Compound; Space group; System; Functional; Result
BeP2; C2/c; carriers: electrons; full matrix elements in PBEsol, on HSE06's bands; electron mobility calculated with full electron–phonon matrix elements 480 cm²/(V s)
2H-tin(IV) sulfide; P-3m1; carriers: electrons; full matrix elements in PBEsol, on HSE06's bands; electron mobility calculated with full electron–phonon matrix elements 93 cm²/(V s)
RbRhTe2; P6_3/mmc; -; full matrix elements in PBEsol, on HSE06's bands; electron mobility calculated with full electron–phonon matrix elements 450 cm²/(V s)
molybdenite (molybdenum(IV) sulfide); P6_3/mmc; carriers: electrons; full matrix elements in PBEsol, on HSE06's bands; electron mobility calculated with full electron–phonon matrix elements 110 cm²/(V s)
AgZn2InSe4; I-42m; carriers: electrons; full matrix elements in PBEsol, on HSE06's bands; electron mobility calculated with full electron–phonon matrix elements 1300 cm²/(V s)
BeAl2C2; P-4m2; carriers: electrons; full matrix elements in PBEsol, on HSE06's bands; electron mobility calculated with full electron–phonon matrix elements 600 cm²/(V s)
Zn2GaTaN4; I-4; carriers: electrons; full matrix elements in PBEsol, on HSE06's bands; electron mobility calculated with full electron–phonon matrix elements 200 cm²/(V s)
CuBe2GaS4; I-4; carriers: electrons; full matrix elements in PBEsol, on HSE06's bands; electron mobility calculated with full electron–phonon matrix elements 130 cm²/(V s)
1T-PtS2; P-3m1; carriers: electrons; full matrix elements in PBEsol, on HSE06's bands; electron mobility calculated with full electron–phonon matrix elements 360 cm²/(V s)
CsNdSb4O12; P-31m; carriers: electrons; full matrix elements in PBEsol, on HSE06's bands; electron mobility calculated with full electron–phonon matrix elements 44 cm²/(V s)
SrAl2C2; P-3m1; carriers: electrons; full matrix elements in PBEsol, on HSE06's bands; electron mobility calculated with full electron–phonon matrix elements 190 cm²/(V s)
NaSiB3; Pnma; carriers: electrons; full matrix elements in PBEsol, on HSE06's bands; electron mobility calculated with full electron–phonon matrix elements 94 cm²/(V s)
tetragonal rutile stannic oxide; -; -; full matrix elements in PBEsol, on HSE06's bands; electron mobility calculated with full electron–phonon matrix elements 390 cm²/(V s)
BaSn2Te3; P-3m1; carriers: both; full matrix elements in PBEsol, on HSE06's bands; "electron mobility calculated with full electron–phonon matrix elements 220 cm²/(V s); μp (full-matrix-element calculation) 210 cm²/(V s)"
As2Te2Se; R-3m; carriers: electrons; full matrix elements in PBEsol, on HSE06's bands; electron mobility calculated with full electron–phonon matrix elements 1500 cm²/(V s)
germanium(IV) bromide; P-43m; carriers: electrons; full matrix elements in PBEsol, on HSE06's bands; electron mobility calculated with full electron–phonon matrix elements 67 cm²/(V s)